First-principles data

Within r²SCAN+rVV10, the reaction Hf* + F* + CH3OH(g) → Hf(OCH3)* + HF(g) at a top Hf atom (originally bonded to already come out onto the surface, 6.3 Å from its site, and has 6 F) on m-HfO₂(1̄11) fluorinated to 18.3 F per nm² (after surface restructuring, in a cell of 1.31 nm²) (remark: not checked against measurements; includes a rearrangement of the surface; the surface has many rebuilt forms, and lower ones may exist; the surface is metastable, as it has a lower form) is found to have a reaction energy of the ligand's uptake of 0.01 eV.

A Ga atom (bonded to 4 O; 3.88 Å from the defect) at an O vacancy (charge +2; the missing O was bonded to 1 In and 3 Zn; nearest metals Zn at 2.2 Å, In at 2.4 Å, Zn at 2.8 Å, Ga at 3.0 Å and Zn at 3.0 Å) in amorphous In-Ga-Zn-O (In:Ga:Zn = 1:3:6) was studied in LAK on r²SCAN geometries (remark: such values missed their lab check; a learned potential made the glass), where its quadrupole coupling C_Q of ⁷¹Ga equals -9.5 MHz.

F on O's site in amorphous InGaZnO4 (at an O site originally bonded to Ga at 2.02 Å, In at 2.11 Å, In at 2.16 Å, In at 2.29 Å, Fermi level at the conduction band minimum, against ½F2 and ½O2) was studied in DD-PBE0 (remark: a learned potential made the glass; not checked against measurements; one site in one model), where its formation energy (charge +1) equals -0.61 eV and its formation energy (charge -1) equals 1.53 eV.

water-induced Si–Si bond scission in the SiH₂(OH)-SiH₂F cluster model of silicon in aqueous solution (microsolvated by 3 additional waters, in pure water, associative channel) was studied in PBE0-D3(BJ)/SMD//B3LYP-D4 (remark: this method missed its lab check; the change with temperature is unreliable), where its log10 of the Eyring rate per bond in s⁻¹ (80 °C, in pure water) equals -3.4 and its log10 of the Eyring rate per bond in s⁻¹ (160 °C, in pure water) equals -2.1.